Relaxed structures from a DFT study of these cases:
- a 2-atom Ag cluster on hydroxylated monoclinic HfO2(-111), with 2.3 terminal OH and 2.3 bridging OH per nm²
- a single Ag adatom on hydroxylated monoclinic HfO2(-111), with 2.3 terminal OH and 2.3 bridging OH per nm²
- a 3-atom Ag cluster on hydroxylated monoclinic HfO2(-111), with 2.3 terminal OH and 2.3 bridging OH per nm²
- a 4-atom Ag cluster on hydroxylated monoclinic HfO2(-111), with 2.3 terminal OH and 2.3 bridging OH per nm²
- a 5-atom Ag cluster on hydroxylated monoclinic HfO2(-111), with 2.3 terminal OH and 2.3 bridging OH per nm²
- a 6-atom Ag cluster on hydroxylated monoclinic HfO2(-111), with 2.3 terminal OH and 2.3 bridging OH per nm²

They can include metastable forms and reference structures, such as a clean host or a free molecule. Learned potentials proposed many of the starting structures, and made any amorphous part.

A slab (Ag6H12Hf36O78), relaxed in r2SCAN+rVV10 with the first 45 atoms held:
132
Lattice="11.8704 0 0 -4.9449 11.0328 0 0 0 29.8" pbc="T T F"
H 5.752 0.768 2.002
H 0.146 4.445 2.002
H 6.412 8.123 2.002
O 6.536 0.736 2.554
O 0.931 4.414 2.554
O 7.197 8.091 2.554
H 7.313 2.318 2.788
H 1.708 5.995 2.788
H -3.897 9.673 2.788
O 7.826 3.063 3.194
O 2.221 6.74 3.194
O -3.384 10.418 3.194
O 10.59 0.437 3.717
O 4.985 4.115 3.717
O -0.62 7.792 3.717
O 4.18 0.523 3.891
O -1.425 4.201 3.891
O 4.84 7.878 3.891
O 1.743 1.993 4.308
Hf 9.5 2.306 4.263
O 8.008 5.67 4.308
Hf 3.895 5.984 4.263
O 2.403 9.348 4.308
Hf -1.71 9.662 4.263
Hf 6.26 0.164 4.484
O 8.253 0.694 4.527
Hf 3.756 2.563 4.467
Hf 0.655 3.842 4.484
O 2.648 4.372 4.527
Hf -1.849 6.241 4.467
Hf 6.92 7.519 4.484
O -2.957 8.05 4.527
Hf 4.416 9.918 4.467
Hf 0.508 0.409 4.787
Hf 6.773 4.087 4.787
Hf 1.168 7.764 4.787
O 5.818 2.115 5.187
O 0.212 5.793 5.187
O 6.478 9.47 5.187
O -0.556 2.245 5.378
O 5.71 5.923 5.378
O 0.105 9.6 5.378
O 8.502 3.201 5.728
O 2.897 6.879 5.728
O -2.708 10.556 5.728
O 3.7 2.779 6.437
O -1.901 6.454 6.437
O 4.364 10.126 6.433
O 6.611 0.157 6.79
O 1.013 3.834 6.799
O 7.284 7.507 6.793
O 0.205 0.294 6.942
O 6.467 3.974 6.94
O 0.865 7.658 6.949
Hf 5.48 1.987 7.305
Hf -0.117 5.664 7.313
Hf 6.159 9.329 7.293
Hf -0.269 2.284 7.535
Hf 5.999 5.96 7.54
O 4.215 0.414 7.598
O -1.384 4.087 7.595
O 4.883 7.774 7.595
Hf 0.389 9.643 7.571
O 9.623 1.679 7.671
Hf 8.513 3.493 7.744
O 4.021 5.364 7.686
Hf 2.906 7.18 7.745
O -1.58 9.033 7.701
Hf -2.693 10.847 7.748
Hf 8.361 0.116 7.975
Hf 2.765 3.797 8.005
Hf -2.828 7.451 8.009
O 1.763 1.799 8.341
O 8.035 5.465 8.344
O 2.433 9.164 8.343
O 7.23 1.949 8.517
O 1.633 5.639 8.521
O -3.971 9.296 8.525
O 5.215 10.358 8.846
O 4.54 2.982 8.872
O -1.071 6.631 8.884
O -0.289 2.55 9.572
O 5.999 6.255 9.558
O 0.408 9.968 9.598
O 8.819 3.507 9.895
O 3.207 7.239 9.902
O -2.425 10.893 9.908
O 2.395 3.678 10.103
O -3.197 7.308 10.108
O 3.098 11.027 10.087
Hf 1.453 1.681 10.468
Hf 7.734 5.362 10.49
Hf 2.127 9.052 10.488
Hf 7.608 1.938 10.762
O 0.012 5.062 10.839
Hf 1.993 5.643 10.776
O 6.263 8.761 10.753
Hf -3.606 9.278 10.754
Hf 5.156 10.565 10.806
O 5.626 1.401 10.861
Hf 4.493 3.236 10.872
Hf -1.118 6.883 10.909
O 0.906 7.466 10.936
O 0.246 0.086 11.049
Hf -1.267 3.475 11.044
O 6.525 3.779 10.958
Hf 5.007 7.168 11.022
Hf -0.638 10.866 11.101
O -1.541 8.919 11.248
O 4.058 5.279 11.313
O 9.671 1.569 11.412
O 3.236 1.68 11.451
O 9.493 5.274 11.564
O 3.926 9.036 11.568
O 0.414 2.675 12.124
O 6.649 6.361 12.093
O 1.121 10.043 12.126
H 0.95 3.374 12.541
H 7.159 7.107 12.5
H 1.623 10.763 12.558
O 8.006 8.605 12.726
O 7.442 1.508 12.812
O 1.895 5.279 12.825
H -3.057 8.251 13.145
H 8.31 1.45 13.225
H 1.124 5.629 13.308
Ag -3.113 10.655 13.634
Ag 5.875 2.877 13.689
Ag 3.581 4.067 13.725
Ag -0.933 6.887 13.923
Ag -0.721 9.55 13.894
Ag 3.781 1.308 14.086

A slab (Ag6H12Hf36O78), relaxed in r2SCAN+rVV10 with the first 45 atoms held:
132
Lattice="11.8704 0 0 -4.9449 11.0328 0 0 0 29.8" pbc="T T F"
H 5.752 0.768 2.002
H 0.146 4.445 2.002
H 6.412 8.123 2.002
O 6.536 0.736 2.554
O 0.931 4.414 2.554
O 7.197 8.091 2.554
H 7.313 2.318 2.788
H 1.708 5.995 2.788
H -3.897 9.673 2.788
O 7.826 3.063 3.194
O 2.221 6.74 3.194
O -3.384 10.418 3.194
O 10.59 0.437 3.717
O 4.985 4.115 3.717
O -0.62 7.792 3.717
O 4.18 0.523 3.891
O -1.425 4.201 3.891
O 4.84 7.878 3.891
O 1.743 1.993 4.308
Hf 9.5 2.306 4.263
O 8.008 5.67 4.308
Hf 3.895 5.984 4.263
O 2.403 9.348 4.308
Hf -1.71 9.662 4.263
Hf 6.26 0.164 4.484
O 8.253 0.694 4.527
Hf 3.756 2.563 4.467
Hf 0.655 3.842 4.484
O 2.648 4.372 4.527
Hf -1.849 6.241 4.467
Hf 6.92 7.519 4.484
O -2.957 8.05 4.527
Hf 4.416 9.918 4.467
Hf 0.508 0.409 4.787
Hf 6.773 4.087 4.787
Hf 1.168 7.764 4.787
O 5.818 2.115 5.187
O 0.212 5.793 5.187
O 6.478 9.47 5.187
O -0.556 2.245 5.378
O 5.71 5.923 5.378
O 0.105 9.6 5.378
O 8.502 3.201 5.728
O 2.897 6.879 5.728
O -2.708 10.556 5.728
O 3.705 2.774 6.429
O -1.898 6.464 6.433
O 4.361 10.138 6.439
O 6.627 0.151 6.794
O 1.012 3.826 6.784
O 7.273 7.516 6.796
O 0.203 0.299 6.941
O 6.469 3.979 6.949
O 0.867 7.655 6.942
Hf 5.503 1.972 7.286
Hf -0.115 5.657 7.292
Hf 6.141 9.342 7.307
Hf -0.271 2.28 7.548
Hf 0.395 9.642 7.539
O 4.222 0.411 7.569
O -1.386 4.095 7.584
Hf 5.995 5.967 7.574
O 4.875 7.766 7.592
O 9.628 1.685 7.7
Hf 8.509 3.502 7.745
O 4.024 5.345 7.703
O -1.576 9.039 7.697
Hf -2.696 10.854 7.747
Hf 2.913 7.167 7.753
Hf 8.374 0.12 8.019
Hf 2.754 3.781 7.976
Hf -2.849 7.48 7.983
O 1.768 1.788 8.347
O 8.046 5.489 8.331
O 2.424 9.147 8.354
O 7.234 1.959 8.519
O 1.626 5.622 8.51
O -3.974 9.316 8.521
O 4.524 2.925 8.846
O -1.055 6.667 8.854
O 5.196 10.324 8.872
O -0.245 2.615 9.566
O 6.005 6.273 9.595
O 0.401 9.99 9.571
O 8.828 3.555 9.902
O 3.208 7.175 9.916
O -2.374 10.886 9.915
O 8.019 0.01 10.122
O 2.418 3.654 10.075
O -3.161 7.362 10.086
Hf 1.472 1.69 10.499
Hf 7.746 5.38 10.473
Hf 2.134 9.037 10.477
Hf 7.629 1.992 10.801
Hf 4.5 3.21 10.791
O 6.484 3.812 10.84
O 0.017 5.09 10.799
Hf 2.01 5.603 10.762
Hf -1.103 6.897 10.814
Hf -3.603 9.304 10.787
O 0.261 0.105 10.943
O 6.287 8.742 10.853
Hf 5.154 10.564 10.877
O 5.655 1.421 10.959
Hf -1.252 3.499 11.043
O 0.913 7.445 10.989
Hf 4.99 7.162 11.136
Hf -0.591 10.84 11.057
O 9.721 1.577 11.286
O 4.066 5.192 11.358
O -1.552 8.942 11.428
O 3.897 8.992 11.466
O 3.254 1.664 11.568
O -2.325 5.362 11.555
O 0.409 2.701 12.11
O 6.776 6.332 12.097
O 1.072 10.014 12.074
H 0.922 3.424 12.538
H 7.275 7.035 12.554
O 7.807 2.298 12.819
O 1.792 5.041 12.779
O -3.859 8.872 12.819
H 1.103 9.58 12.954
H 2.665 4.805 13.119
H -3.045 8.869 13.334
H 7.077 2.626 13.351
Ag 9.279 0.66 13.624
Ag 6.027 9.612 13.745
Ag 2.096 7.073 13.919
Ag 4.82 6.995 14.068
Ag 3.462 9.326 14.449
Ag 0.916 9.069 15.235

A slab (Ag6H12Hf36O78), relaxed in PBEsol with the first 45 atoms held:
132
Lattice="11.8704 0 0 -4.9449 11.0328 0 0 0 29.8" pbc="T T F"
H 5.752 0.768 2.002
H 0.146 4.445 2.002
H 6.412 8.123 2.002
O 6.536 0.736 2.554
O 0.931 4.414 2.554
O 7.197 8.091 2.554
H 7.313 2.318 2.788
H 1.708 5.995 2.788
H -3.897 9.673 2.788
O 7.826 3.063 3.194
O 2.221 6.74 3.194
O -3.384 10.418 3.194
O 10.59 0.437 3.717
O 4.985 4.115 3.717
O -0.62 7.792 3.717
O 4.18 0.523 3.891
O -1.425 4.201 3.891
O 4.84 7.878 3.891
O 1.743 1.993 4.308
Hf 9.5 2.306 4.263
O 8.008 5.67 4.308
Hf 3.895 5.984 4.263
O 2.403 9.348 4.308
Hf -1.71 9.662 4.263
Hf 6.26 0.164 4.484
O 8.253 0.694 4.527
Hf 3.756 2.563 4.467
Hf 0.655 3.842 4.484
O 2.648 4.372 4.527
Hf -1.849 6.241 4.467
Hf 6.92 7.519 4.484
O -2.957 8.05 4.527
Hf 4.416 9.918 4.467
Hf 0.508 0.409 4.787
Hf 6.773 4.087 4.787
Hf 1.168 7.764 4.787
O 5.818 2.115 5.187
O 0.212 5.793 5.187
O 6.478 9.47 5.187
O -0.556 2.245 5.378
O 5.71 5.923 5.378
O 0.105 9.6 5.378
O 8.502 3.201 5.728
O 2.897 6.879 5.728
O -2.708 10.556 5.728
O 3.707 2.777 6.432
O -1.905 6.46 6.436
O 4.366 10.135 6.436
O 6.625 0.156 6.793
O 1.005 3.836 6.793
O 7.279 7.515 6.8
O 0.209 0.305 6.945
O 6.474 3.972 6.94
O 0.866 7.653 6.937
Hf 5.497 1.97 7.286
Hf -0.128 5.661 7.299
Hf 6.147 9.338 7.305
Hf 6.001 5.965 7.533
Hf 0.398 9.641 7.537
O 4.219 0.418 7.581
Hf -0.268 2.292 7.572
O -1.394 4.092 7.594
O 4.877 7.765 7.585
O 9.63 1.682 7.705
Hf 8.511 3.491 7.75
O 4.021 5.358 7.679
Hf 2.903 7.172 7.744
O -1.581 9.045 7.692
Hf -2.703 10.857 7.745
Hf 8.384 0.104 8.011
Hf 2.758 3.799 7.978
Hf -2.836 7.48 8.008
O 1.769 1.808 8.346
O 8.021 5.476 8.344
O 2.423 9.144 8.346
O 7.237 1.941 8.53
O 1.626 5.627 8.515
O -3.972 9.316 8.522
O 4.552 2.989 8.845
O -1.064 6.658 8.866
O 5.197 10.31 8.875
O -0.251 2.619 9.599
O 5.971 6.237 9.567
O 0.395 9.956 9.553
O 8.786 3.538 9.91
O 3.21 7.188 9.895
O -2.4 10.914 9.902
O 2.441 3.677 10.083
O -3.202 7.36 10.098
O 3.072 10.991 10.101
Hf 1.465 1.695 10.485
Hf 7.71 5.359 10.471
Hf 2.126 9.046 10.491
Hf 2.004 5.623 10.749
O 5.611 1.418 10.793
Hf 7.614 1.929 10.757
Hf 4.492 3.211 10.802
O 0.02 5.084 10.849
O 6.276 8.747 10.829
Hf -3.606 9.319 10.773
Hf -1.114 6.912 10.87
Hf 5.149 10.556 10.896
O 0.255 0.108 10.957
O 6.507 3.77 11.04
Hf 5.001 7.156 11.043
O 0.917 7.461 10.956
Hf -0.592 10.847 11.025
Hf -1.298 3.516 11.105
O 9.676 1.56 11.24
O -1.55 8.965 11.327
O 4.053 5.254 11.424
O -2.369 5.357 11.44
O 3.265 1.683 11.555
O 3.893 8.962 11.554
O 0.478 2.713 12.124
O 6.686 6.378 12.107
O 1.052 10.052 12.081
H 0.986 3.476 12.519
H 7.229 7.122 12.482
H 1.58 10.83 12.47
O 7.383 1.159 12.72
O 1.81 5.122 12.794
O -3.743 8.825 12.81
H 8.22 0.784 13.098
H 2.695 5.074 13.198
H 7.37 9.221 13.307
Ag 8.163 3.129 13.662
Ag 0.24 6.455 13.665
Ag -2.034 7.672 13.701
Ag 10.602 2.186 13.844
Ag 5.383 10.585 13.917
Ag -1.868 4.929 14.058

A slab (Ag6H12Hf36O78), relaxed in rev-vdW-DF2 with the first 45 atoms held:
132
Lattice="11.8704 0 0 -4.9449 11.0328 0 0 0 29.8" pbc="T T F"
H 5.752 0.768 2.002
H 0.146 4.445 2.002
H 6.412 8.123 2.002
O 6.536 0.736 2.554
O 0.931 4.414 2.554
O 7.197 8.091 2.554
H 7.313 2.318 2.788
H 1.708 5.995 2.788
H -3.897 9.673 2.788
O 7.826 3.063 3.194
O 2.221 6.74 3.194
O -3.384 10.418 3.194
O 10.59 0.437 3.717
O 4.985 4.115 3.717
O -0.62 7.792 3.717
O 4.18 0.523 3.891
O -1.425 4.201 3.891
O 4.84 7.878 3.891
O 1.743 1.993 4.308
Hf 9.5 2.306 4.263
O 8.008 5.67 4.308
Hf 3.895 5.984 4.263
O 2.403 9.348 4.308
Hf -1.71 9.662 4.263
Hf 6.26 0.164 4.484
O 8.253 0.694 4.527
Hf 3.756 2.563 4.467
Hf 0.655 3.842 4.484
O 2.648 4.372 4.527
Hf -1.849 6.241 4.467
Hf 6.92 7.519 4.484
O -2.957 8.05 4.527
Hf 4.416 9.918 4.467
Hf 0.508 0.409 4.787
Hf 6.773 4.087 4.787
Hf 1.168 7.764 4.787
O 5.818 2.115 5.187
O 0.212 5.793 5.187
O 6.478 9.47 5.187
O -0.556 2.245 5.378
O 5.71 5.923 5.378
O 0.105 9.6 5.378
O 8.502 3.201 5.728
O 2.897 6.879 5.728
O -2.708 10.556 5.728
O 3.7 2.771 6.447
O -1.909 6.457 6.452
O 4.36 10.131 6.452
O 6.628 0.152 6.809
O 1.009 3.834 6.807
O 7.282 7.511 6.815
O 0.205 0.3 6.965
O 6.471 3.968 6.958
O 0.862 7.648 6.956
Hf 5.497 1.972 7.308
Hf -0.126 5.662 7.321
Hf 6.147 9.34 7.329
O 4.218 0.416 7.613
Hf -0.269 2.287 7.599
O -1.394 4.089 7.619
Hf 5.999 5.96 7.561
O 4.877 7.762 7.617
Hf 0.397 9.636 7.565
O 9.63 1.671 7.72
O 4.018 5.349 7.689
O -1.584 9.035 7.706
Hf 8.51 3.484 7.768
Hf 2.901 7.164 7.764
Hf -2.705 10.85 7.765
Hf 8.381 0.091 8.042
Hf 2.754 3.788 8.009
Hf -2.841 7.469 8.039
O 1.768 1.803 8.379
O 8.026 5.47 8.376
O 2.427 9.137 8.378
O 7.234 1.935 8.564
O 1.619 5.619 8.555
O -3.977 9.309 8.558
O 4.557 2.993 8.884
O -1.063 6.648 8.912
O 5.199 10.301 8.921
O -0.263 2.605 9.64
O 5.969 6.219 9.612
O 0.387 9.931 9.595
O 8.793 3.53 9.948
O 3.216 7.175 9.932
O -2.398 10.908 9.941
O 2.437 3.664 10.132
O -3.211 7.344 10.151
O 3.07 10.979 10.154
Hf 1.463 1.688 10.539
Hf 7.721 5.348 10.518
Hf 2.125 9.03 10.539
O 5.604 1.396 10.809
Hf 7.608 1.917 10.816
Hf 2.003 5.608 10.82
Hf -3.608 9.312 10.837
Hf 4.493 3.198 10.857
O 0.019 5.067 10.914
Hf -1.116 6.897 10.924
O 6.277 8.729 10.89
O 0.243 0.104 11.001
O 0.916 7.448 11.014
Hf 5.144 10.547 10.958
O 6.51 3.759 11.105
Hf 4.997 7.139 11.105
Hf -0.599 10.832 11.083
Hf -1.297 3.495 11.171
O 9.667 1.553 11.328
O -1.546 8.941 11.376
O 4.06 5.236 11.484
O -2.374 5.342 11.535
O 3.262 1.669 11.635
O 3.884 8.941 11.629
O 0.464 2.684 12.191
O 6.681 6.342 12.189
O 1.047 10.027 12.155
H 0.977 3.412 12.625
H 7.223 7.046 12.615
H 1.564 10.788 12.564
O 7.344 1.215 12.791
O 1.825 5.154 12.88
O -3.709 8.949 12.894
H 8.163 0.874 13.222
H 2.702 5.098 13.3
H 7.393 9.316 13.391
Ag 8.044 3.306 13.745
Ag 0.274 6.53 13.818
Ag -2.015 7.762 13.855
Ag 10.457 2.203 14.048
Ag 5.354 10.547 14.024
Ag -1.866 4.994 14.256

A slab (Ag6H12Hf36O78), relaxed in PBEsol with the first 45 atoms held:
132
Lattice="11.8704 0 0 -4.9449 11.0328 0 0 0 29.8" pbc="T T F"
H 5.752 0.768 2.002
H 0.146 4.445 2.002
H 6.412 8.123 2.002
O 6.536 0.736 2.554
O 0.931 4.414 2.554
O 7.197 8.091 2.554
H 7.313 2.318 2.788
H 1.708 5.995 2.788
H -3.897 9.673 2.788
O 7.826 3.063 3.194
O 2.221 6.74 3.194
O -3.384 10.418 3.194
O 10.59 0.437 3.717
O 4.985 4.115 3.717
O -0.62 7.792 3.717
O 4.18 0.523 3.891
O -1.425 4.201 3.891
O 4.84 7.878 3.891
O 1.743 1.993 4.308
Hf 9.5 2.306 4.263
O 8.008 5.67 4.308
Hf 3.895 5.984 4.263
O 2.403 9.348 4.308
Hf -1.71 9.662 4.263
Hf 6.26 0.164 4.484
O 8.253 0.694 4.527
Hf 3.756 2.563 4.467
Hf 0.655 3.842 4.484
O 2.648 4.372 4.527
Hf -1.849 6.241 4.467
Hf 6.92 7.519 4.484
O -2.957 8.05 4.527
Hf 4.416 9.918 4.467
Hf 0.508 0.409 4.787
Hf 6.773 4.087 4.787
Hf 1.168 7.764 4.787
O 5.818 2.115 5.187
O 0.212 5.793 5.187
O 6.478 9.47 5.187
O -0.556 2.245 5.378
O 5.71 5.923 5.378
O 0.105 9.6 5.378
O 8.502 3.201 5.728
O 2.897 6.879 5.728
O -2.708 10.556 5.728
O 3.707 2.778 6.429
O -1.896 6.467 6.431
O 4.361 10.143 6.438
O 6.628 0.154 6.794
O 1.013 3.83 6.783
O 7.271 7.519 6.798
O 0.207 0.301 6.938
O 6.472 3.98 6.945
O 0.871 7.657 6.94
Hf 5.505 1.969 7.28
Hf -0.116 5.653 7.285
Hf 6.138 9.341 7.301
Hf -0.267 2.285 7.545
Hf 0.399 9.647 7.537
O 4.22 0.412 7.561
O -1.389 4.095 7.576
Hf 5.999 5.971 7.573
O 4.872 7.767 7.587
O 9.631 1.69 7.704
Hf 8.504 3.501 7.747
O 4.025 5.35 7.705
O -1.573 9.043 7.705
Hf -2.699 10.856 7.747
Hf 2.909 7.168 7.754
Hf 8.377 0.128 8.024
Hf 2.757 3.787 7.978
Hf -2.848 7.485 7.983
O 1.764 1.791 8.348
O 8.043 5.49 8.334
O 2.418 9.151 8.358
O 7.233 1.958 8.518
O 1.626 5.621 8.511
O -3.973 9.318 8.519
O 4.529 2.928 8.841
O -1.057 6.661 8.846
O 5.197 10.33 8.866
O -0.244 2.628 9.562
O 6.001 6.27 9.594
O 0.402 10.007 9.57
O 8.823 3.552 9.907
O 3.208 7.178 9.915
O -2.375 10.891 9.914
O 8.027 0.016 10.125
O 2.425 3.661 10.071
O -3.159 7.365 10.078
Hf 1.471 1.698 10.498
Hf 7.742 5.381 10.473
Hf 2.13 9.039 10.478
Hf 7.636 1.995 10.814
Hf 4.502 3.208 10.785
O 0.021 5.103 10.813
Hf 2.014 5.612 10.756
Hf -1.108 6.898 10.803
O 6.285 8.749 10.832
Hf -3.603 9.311 10.771
O 0.262 0.111 10.947
O 6.489 3.812 10.868
Hf 5.152 10.564 10.876
O 5.658 1.427 10.969
Hf -1.244 3.504 11.044
O 0.907 7.449 10.97
Hf 4.995 7.165 11.136
Hf -0.59 10.842 11.058
O 9.73 1.586 11.299
O 4.067 5.194 11.361
O -1.568 8.947 11.433
O -2.322 5.364 11.543
O 3.9 8.991 11.458
O 3.259 1.669 11.557
O 0.43 2.73 12.099
O 6.789 6.365 12.087
O 1.06 10.003 12.071
H 0.951 3.489 12.504
H 7.289 7.121 12.503
O 7.801 2.229 12.842
O 1.803 5.002 12.773
O -3.891 8.809 12.796
H 1.128 9.589 12.976
H 2.706 4.767 13.069
H -3.064 8.801 13.309
H 7.048 2.508 13.387
Ag 9.256 0.597 13.601
Ag 6.02 9.569 13.716
Ag 2.157 7.004 13.911
Ag 4.86 6.968 14.049
Ag 3.481 9.264 14.443
Ag 0.954 8.993 15.206

A slab (Ag6H12Hf36O78), relaxed in rev-vdW-DF2 with the first 45 atoms held:
132
Lattice="11.8704 0 0 -4.9449 11.0328 0 0 0 29.8" pbc="T T F"
H 5.752 0.768 2.002
H 0.146 4.445 2.002
H 6.412 8.123 2.002
O 6.536 0.736 2.554
O 0.931 4.414 2.554
O 7.197 8.091 2.554
H 7.313 2.318 2.788
H 1.708 5.995 2.788
H -3.897 9.673 2.788
O 7.826 3.063 3.194
O 2.221 6.74 3.194
O -3.384 10.418 3.194
O 10.59 0.437 3.717
O 4.985 4.115 3.717
O -0.62 7.792 3.717
O 4.18 0.523 3.891
O -1.425 4.201 3.891
O 4.84 7.878 3.891
O 1.743 1.993 4.308
Hf 9.5 2.306 4.263
O 8.008 5.67 4.308
Hf 3.895 5.984 4.263
O 2.403 9.348 4.308
Hf -1.71 9.662 4.263
Hf 6.26 0.164 4.484
O 8.253 0.694 4.527
Hf 3.756 2.563 4.467
Hf 0.655 3.842 4.484
O 2.648 4.372 4.527
Hf -1.849 6.241 4.467
Hf 6.92 7.519 4.484
O -2.957 8.05 4.527
Hf 4.416 9.918 4.467
Hf 0.508 0.409 4.787
Hf 6.773 4.087 4.787
Hf 1.168 7.764 4.787
O 5.818 2.115 5.187
O 0.212 5.793 5.187
O 6.478 9.47 5.187
O -0.556 2.245 5.378
O 5.71 5.923 5.378
O 0.105 9.6 5.378
O 8.502 3.201 5.728
O 2.897 6.879 5.728
O -2.708 10.556 5.728
O 3.701 2.774 6.443
O -1.903 6.463 6.447
O 4.356 10.137 6.454
O 6.63 0.15 6.81
O 1.015 3.826 6.8
O 7.275 7.517 6.812
O 0.202 0.295 6.957
O 6.468 3.974 6.965
O 0.867 7.652 6.958
Hf 5.503 1.971 7.302
Hf -0.116 5.655 7.307
Hf 6.139 9.341 7.323
O 4.217 0.409 7.591
Hf -0.269 2.28 7.574
O -1.39 4.093 7.605
Hf 5.998 5.966 7.6
O 4.871 7.763 7.614
Hf 0.397 9.641 7.564
O 9.627 1.678 7.719
O 4.024 5.339 7.722
O -1.578 9.034 7.714
Hf 8.503 3.493 7.765
Hf 2.907 7.159 7.773
Hf -2.703 10.846 7.767
Hf 2.752 3.774 8.01
Hf -2.851 7.475 8.015
Hf 8.372 0.112 8.055
O 1.764 1.784 8.381
O 8.044 5.484 8.364
O 2.42 9.142 8.39
O 1.621 5.615 8.548
O 7.228 1.95 8.558
O -3.981 9.309 8.559
O 4.527 2.917 8.883
O -1.051 6.66 8.889
O 5.198 10.316 8.912
O -0.258 2.602 9.607
O 5.995 6.262 9.635
O 0.39 9.981 9.613
O 8.83 3.546 9.94
O 3.211 7.169 9.956
O -2.375 10.878 9.954
O 2.418 3.646 10.122
O -3.163 7.354 10.13
O 3.071 11.03 10.174
Hf 1.467 1.681 10.549
Hf 7.744 5.371 10.519
Hf 2.133 9.027 10.528
Hf 4.495 3.196 10.841
O 0.016 5.079 10.848
Hf 2.009 5.597 10.822
Hf -3.605 9.296 10.846
Hf 7.63 1.987 10.864
O 6.48 3.805 10.896
Hf -1.107 6.885 10.863
O 6.283 8.728 10.901
Hf 5.146 10.548 10.932
O 0.255 0.096 11.008
O 5.655 1.409 11.014
Hf -1.256 3.485 11.108
O 0.91 7.438 11.05
Hf -0.596 10.826 11.119
Hf 4.99 7.145 11.201
O 9.717 1.561 11.354
O 4.063 5.183 11.43
O -1.559 8.931 11.502
O 3.248 1.651 11.636
O -2.328 5.351 11.622
O 3.891 8.975 11.55
O 1.074 10.002 12.142
O 0.412 2.691 12.176
O 6.782 6.323 12.156
H 0.929 3.427 12.607
H 7.287 7.038 12.616
O 1.784 5.011 12.848
O 7.81 2.317 12.89
O -3.874 8.842 12.888
H 1.101 9.567 13.031
H 2.668 4.773 13.186
H 7.09 2.693 13.421
H -3.054 8.842 13.412
Ag 9.248 0.646 13.747
Ag 6.013 9.594 13.865
Ag 2.06 7.026 14.082
Ag 4.807 6.942 14.181
Ag 3.441 9.297 14.619
Ag 0.841 9.068 15.351
